Calculated properties

We ran HSE06 on r2SCAN geometries on bulk ZnSe (F-43m) in which In substitutes for 6.25% of the Zn (N_In = 1.4×10²¹ cm⁻³) (periodically repeated neutral dopants, lattice constants fixed at the undoped r2SCAN values, no SOC) (remark: not checked against measurements; unreliable, as the coarse k-mesh may polarize the carriers falsely; its carriers are neither clearly free nor bound) and found that its spin splitting of the valence band edge (minority minus majority) is 0.038 eV.